Simulation summary

Within HSE06, the Rh_Zr defect in monoclinic ZrO2 (space group P2_1/c) (charge 0, spin 1/2, about C1 symmetry, nucleus: O with 1 Rh at 1.96 Å and 2 Zr at 2.07 to 2.10 Å, 1.96 Å from the atom with the most spin) is found to have an isotropic hyperfine parameter a for ¹⁷O of 0.14 MHz, a ¹⁷O anisotropic hfi parameter (A∥ − a)/2 of 2.16 MHz, a nuclear quadrupole coupling constant of ¹⁷O of -6.57 MHz, an asymmetry parameter η of 0.38, a Voronoi spin population of the atom of -0.018 electrons and a PAW-sphere p spin population of the atom of -0.015 electrons.

Lu on Hf's site next to Zr on Hf's site in monoclinic HfO2 (space group P21/c) (charge +1, spin 1, about C1 symmetry, nucleus: O with 2 Hf at 2.11 to 2.27 Å and 1 Lu at 2.25 Å, with the most spin) was studied in r2SCAN on HSE06 geometries (remark: in a test radical the isotropic part was over 25% off the all-electron value), where its isotropic hyperfine parameter a for ¹⁷O equals -39.6 MHz and its ¹⁷O anisotropic hfi parameter (A∥ − a)/2 equals -47.6 MHz.